Computed values

1. ZrHfN₂ (space group P4/mmm, tetragonal): RPBE DOS near EF (about ±0.4 eV) 0.312 states/eV per atom